DFT results

When Ga4Ir3NiCa2 (P-4m2) is calculated with r²SCAN, the number of electrons in occupied 4p states per Ga atom is 2.3 and the centre of gravity of the occupied Ga 4p states with respect to the Fermi energy is -3.41 eV.
We ran r²SCAN on Fe4YB4 (P4_2/n) and found that its number of electrons in occupied 4d states per Y atom is 2.0, its centre of gravity of the occupied Y 4d states with respect to the Fermi energy is -3.57 eV, its number of electrons in occupied 3d states per Fe atom is 6.8, its centre of gravity of the occupied Fe 3d states with respect to the Fermi energy is -2.78 eV, its number of electrons in occupied 2p states per B atom is 2.7 and its centre of gravity of the occupied B 2p states with respect to the Fermi energy is -4.32 eV.
When C3H10NO3P (P2_1) is calculated with r2SCAN+rVV10, the number of electrons in occupied 2p states per O atom is 5.0, the occupied O 2p band centre relative to the VBM is -2.35 eV, the number of electrons in occupied 2p states per N atom is 4.0 and the occupied N 2p band centre relative to the VBM is -6.38 eV.
When La3Ca2Sb3 (P6_3/mcm) is calculated with r2SCAN+rVV10, the number of electrons in occupied 5p states per Sb atom is 4.0 and the centre of gravity of the occupied Sb 5p states with respect to the Fermi energy is -2.82 eV.
When Ga4Pt7La3 (C2/m) is calculated with r²SCAN, the number of electrons in occupied 5d states per La atom is 2.1, the centre of gravity of the occupied La 5d states with respect to the Fermi energy is -3.33 eV, the number of electrons in occupied 4f states per La atom is 0.2, the centre of gravity of the occupied La 4f states with respect to the Fermi energy is -2.38 eV, the number of electrons in occupied 5d states per Pt atom is 9.0 and the centre of gravity of the occupied Pt 5d states with respect to the Fermi energy is -3.40 eV.
We ran r2SCAN+U on Fe2Sr3Ge3O12 (Ia-3d) and found that its number of electrons in occupied 3d states per Fe atom is 5.6, its occupied Fe 3d band centre relative to the VBM is -5.46 eV, its number of electrons in occupied 4s states per Ge atom is 0.5, its occupied Ge 4s band centre relative to the VBM is -6.87 eV, its number of electrons in occupied 4p states per Ge atom is 1.0 and its occupied Ge 4p band centre relative to the VBM is -3.67 eV.
When Al3Fe2La3 (C2/m) is calculated with r²SCAN, the number of electrons in occupied 3p states per Al atom is 2.1 and the centre of gravity of the occupied Al 3p states with respect to the Fermi energy is -1.83 eV.
When Ru2HfSn (P4/mmm) is calculated with r²SCAN, the number of electrons in occupied 4d states per Ru atom is 7.5, the centre of gravity of the occupied Ru 4d states with respect to the Fermi energy is -2.88 eV, the number of electrons in occupied 5d states per Hf atom is 2.9, the centre of gravity of the occupied Hf 5d states with respect to the Fermi energy is -3.45 eV, the number of electrons in occupied 5s states per Sn atom is 1.2 and the centre of gravity of the occupied Sn 5s states with respect to the Fermi energy is -9.25 eV.
When InPt5Mn2 (Pbam) is calculated with r²SCAN, the number of electrons in occupied 3d states per Mn atom is 5.4, the centre of gravity of the occupied Mn 3d states with respect to the Fermi energy is -3.14 eV, the number of electrons in occupied 5d states per Pt atom is 9.1, the centre of gravity of the occupied Pt 5d states with respect to the Fermi energy is -3.34 eV, the number of electrons in occupied 5s states per In atom is 1.2 and the centre of gravity of the occupied In 5s states with respect to the Fermi energy is -7.10 eV.
When OsTlOBr4 (C2/m) is calculated with r2SCAN+rVV10, the number of electrons in occupied 2p states per O atom is 4.7, the centre of gravity of the occupied O 2p states with respect to the Fermi energy is -5.63 eV, the number of electrons in occupied 4p states per Br atom is 5.2 and the centre of gravity of the occupied Br 4p states with respect to the Fermi energy is -2.66 eV.
When GaZn2PdBa (P4/mmm) is calculated with r²SCAN, the number of electrons in occupied 5p states per Ba atom is 6.0, the centre of gravity of the occupied Ba 5p states with respect to the Fermi energy is -14.04 eV, the number of electrons in occupied 4d states per Pd atom is 9.4, the centre of gravity of the occupied Pd 4d states with respect to the Fermi energy is -4.01 eV, the number of electrons in occupied 3d states per Zn atom is 10 and the centre of gravity of the occupied Zn 3d states with respect to the Fermi energy is -7.46 eV.
We ran r²SCAN on ZrUK2S4 (P2/m) and found that its number of electrons in occupied 3p states per S atom is 4.8 and its centre of gravity of the occupied S 3p states with respect to the Fermi energy is -4.20 eV.
We ran r²SCAN on Sn2IrHf6 (P-62m) and found that its number of electrons in occupied 5d states per Hf atom is 3.1, its centre of gravity of the occupied Hf 5d states with respect to the Fermi energy is -1.92 eV, its number of electrons in occupied 5d states per Ir atom is 7.8, its centre of gravity of the occupied Ir 5d states with respect to the Fermi energy is -3.61 eV, its number of electrons in occupied 5s states per Sn atom is 1.3 and its centre of gravity of the occupied Sn 5s states with respect to the Fermi energy is -8.13 eV.
When KScS2O8 (P-3m1) is calculated with r²SCAN, the number of electrons in occupied 3p states per K atom is 6.0, the occupied K 3p band centre relative to the VBM is -10.78 eV, the number of electrons in occupied 3d states per Sc atom is 1.2, the occupied Sc 3d band centre relative to the VBM is -4.16 eV, the number of electrons in occupied 3p states per S atom is 1.2 and the occupied S 3p band centre relative to the VBM is -6.08 eV.
We ran r²SCAN on Al2SiO5 (Pm) and found that its number of electrons in occupied 3p states per Al atom is 0.7, its occupied Al 3p band centre relative to the VBM is -4.58 eV, its number of electrons in occupied 3p states per Si atom is 0.9, its occupied Si 3p band centre relative to the VBM is -5.52 eV, its number of electrons in occupied 2p states per O atom is 5.2 and its occupied O 2p band centre relative to the VBM is -3.62 eV.
When Ba4SeS3 (Cmmm) is calculated with r2SCAN+rVV10, the number of electrons in occupied 5p states per Ba atom is 6.0, the occupied Ba 5p band centre relative to the VBM is -11.66 eV, the number of electrons in occupied 4p states per Se atom is 5.5, the occupied Se 4p band centre relative to the VBM is -0.69 eV, the number of electrons in occupied 3p states per S atom is 5.5 and the occupied S 3p band centre relative to the VBM is -0.83 eV.
When IrMo3B3 (Cmcm) is calculated with r²SCAN, the number of electrons in occupied 4d states per Mo atom is 5.1, the centre of gravity of the occupied Mo 4d states with respect to the Fermi energy is -3.45 eV, the number of electrons in occupied 5d states per Ir atom is 7.8, the centre of gravity of the occupied Ir 5d states with respect to the Fermi energy is -4.20 eV, the number of electrons in occupied 2p states per B atom is 2.5 and the centre of gravity of the occupied B 2p states with respect to the Fermi energy is -5.22 eV.
We ran r²SCAN on Y4PS3 (I4/mmm) and found that its number of electrons in occupied 4d states per Y atom is 2.1, its number of electrons in occupied 3p states per P atom is 3.9, its centre of gravity of the occupied P 3p states with respect to the Fermi energy is -3.62 eV, its number of electrons in occupied 3p states per S atom is 4.7 and its centre of gravity of the occupied S 3p states with respect to the Fermi energy is -5.46 eV.
We ran r²SCAN on Al2AuBaGe (I4mm) and found that its number of electrons in occupied 5p states per Ba atom is 5.9, its centre of gravity of the occupied Ba 5p states with respect to the Fermi energy is -13.50 eV, its number of electrons in occupied 5d states per Au atom is 9.6, its centre of gravity of the occupied Au 5d states with respect to the Fermi energy is -5.58 eV, its number of electrons in occupied 3p states per Al atom is 2.3 and its centre of gravity of the occupied Al 3p states with respect to the Fermi energy is -3.64 eV.
When AcSrNaCl6 (P4_2nm) is calculated with r2SCAN+rVV10, the number of electrons in occupied 6d states per Ac atom is 1.5, the number of electrons in occupied 5f states per Ac atom is 0.5, the occupied Ac 5f band centre relative to the VBM is -0.89 eV, the number of electrons in occupied 3p states per Cl atom is 5.6 and the occupied Cl 3p band centre relative to the VBM is -0.95 eV.
We ran r²SCAN on Rb3In(OH)6 (R-3c) and found that its number of electrons in occupied 2p states per O atom is 5.1, its occupied O 2p band centre relative to the VBM is -1.78 eV, its number of electrons in occupied 1s states per H atom is 0.3 and its occupied H 1s band centre relative to the VBM is -4.57 eV.
When Mn2CaRb3Cl9 (P-3m1) is calculated with r2SCAN+U+rVV10, the number of electrons in occupied 4p states per Rb atom is 6.0, the occupied Rb 4p band centre relative to the VBM is -9.14 eV, the number of electrons in occupied 3d states per Mn atom is 5.2, the occupied Mn 3d band centre relative to the VBM is -2.39 eV, the number of electrons in occupied 3p states per Cl atom is 5.7 and the occupied Cl 3p band centre relative to the VBM is -1.78 eV.
When Cu4Mg3 (I4/mmm) is calculated with r²SCAN, the number of electrons in occupied 3d states per Cu atom is 9.8 and the centre of gravity of the occupied Cu 3d states with respect to the Fermi energy is -3.05 eV.
We ran r2SCAN+rVV10 on BaZr2Bi2 (I4/mmm) and found that its number of electrons in occupied 6p states per Bi atom is 4.0 and its centre of gravity of the occupied Bi 6p states with respect to the Fermi energy is -2.50 eV.